Calculated properties

crystal & case & theory & remark & result \\
\hline
wz-AlN:Ga,Lu with 16.7% Ga and 16.7% Lu as percentages of all cation sites & stress-free, Al$_{32}$Ga$_8$Lu$_8$N$_{48}$ SQS supercell, one configuration, monodomain & PBEsol & the same calculation in r2SCAN+rVV10 missed its lab check & piezoelectric modulus d$_{33}$ 9.8 pm/V; piezoelectric modulus d$_{31}$ -4.0 pm/V; piezoelectric modulus d$_{15}$ -3.7 pm/V; d33,f (clamped film, along c) 6.34 pm/V \\
breaking of the Si-O bond of Si(OH)$_2$-O by H$_3$PO$_4$ under aqueous conditions in strained SiO$_2$ modeled as the cyclic cluster Si(OH)$_2$O(SiH$_2$O) & 3 added explicit waters, c(etchant) = 1 mol/L, along the associative path & ωB97M-V/C-PCM//B3LYP-D4 & this method missed its lab check & Gibbs free energy barrier at 25 °C (largest rise from the reactants or any preceding minimum) 29.6 kJ mol⁻¹; log10 of the per-bond transition state theory rate in s⁻¹ at 25 °C in 1 M etchant 7.6 \\
180° domain wall parallel to (11$\bar{2}$0) in ZnO (wurtzite, P6_3mc) & armchair-type inversion domain boundary, (0001) biaxial strain +2% & LDA on r2SCAN+rVV10 geometries & not checked against measurements & domain wall energy 186.9 mJ/m²; activation energy per unit area for moving the entire domain wall one step 108.4 mJ/m² \\
near-interface interstitial H atom in the pseudomorphic Al$_{0.25}$Ga$_{0.75}$N-on-GaN(0001) stack & site in GaN, distance to interface 1 = 5.3 Å, GaN(0001) of Ga polarity next to Al$_{0.25}$Ga$_{0.75}$N, q = +1: bound to 1 N, q = -1: bound to 3 Ga & TASK & one site in one model; the same calculation in HSE06 missed its lab check & +1/-1 trap level above the GaN valence band edge 2.44 eV \\